monoclinic Y2GaSnGe (Cm)
functional: MACE-MPA-0 (machine-learned potential)
Debye temperature from elastic constants: 271.1 K

CoC4N2H4Cl2, neutral C vacancy in a sheet, 26-atom cell
functional: GGA-PBEsol
remark: doubtful
ionization potential: 4.96 eV